Calculated properties

## NaPdH₂ in P4/mmm
DFT-r2SCAN results
resistivity times mean free path along worst axis: 29.3 ×10⁻¹⁶ Ω m²

## Nb₁₄RhPd in Cmmm
DFT-r2SCAN results
resistivity times mean free path along worst axis: 13.2 ×10⁻¹⁶ Ω m²

## Pt₃Ga in P4/mbm
DFT-r2SCAN results
resistivity times mean free path along worst axis: 18.6 ×10⁻¹⁶ Ω m²

## Sc₂Ni₄Al₃ in Cmce
DFT-r2SCAN results
resistivity times mean free path along worst axis: 19.6 ×10⁻¹⁶ Ω m²

## Pt₉GaSn₂ in P4/mmm
DFT-r2SCAN results
resistivity times mean free path along worst axis: 32.5 ×10⁻¹⁶ Ω m²

## Y3TiPd12 in P4/mmm
DFT-r2SCAN results
resistivity times mean free path along worst axis: 24.7 ×10⁻¹⁶ Ω m²

## La₆As₃SeS₂ in C2/m
r²SCAN+rVV10 results
resistivity times mean free path along worst axis: 23.4 ×10⁻¹⁶ Ω m²

## Mg₂Ag₅ in C2/c
DFT-r2SCAN results
resistivity times mean free path along worst axis: 15.3 ×10⁻¹⁶ Ω m²

## Hg₄Br in C2/m
r²SCAN+rVV10 results
resistivity times mean free path along worst axis: 50.6 ×10⁻¹⁶ Ω m²

## NdPtGa in Pnma
DFT-r2SCAN results
resistivity times mean free path along worst axis: 26.6 ×10⁻¹⁶ Ω m²

## Pt₄Au in Immm
DFT-r2SCAN results
resistivity times mean free path along worst axis: 11.7 ×10⁻¹⁶ Ω m²

## Sr2RhGa7 in P-4m2
DFT-r2SCAN results
resistivity times mean free path along worst axis: 23.5 ×10⁻¹⁶ Ω m²

## ordered BaMg₀.₅Zn₁.₅ in Cmcm
DFT-r2SCAN results
resistivity times mean free path along worst axis: 85.2 ×10⁻¹⁶ Ω m²

## diiron silicide in P3̄m1
DFT-r2SCAN results
resistivity times mean free path along worst axis: 269 ×10⁻¹⁶ Ω m²

## BaSrCa₂Pd in P4/mmm
DFT-r2SCAN results
resistivity times mean free path along worst axis: 28.4 ×10⁻¹⁶ Ω m²
spin polarisation of current: -24 %

## Zr₂Cu₄GaAl in P3̄m1
DFT-r2SCAN results
resistivity times mean free path along worst axis: 18.4 ×10⁻¹⁶ Ω m²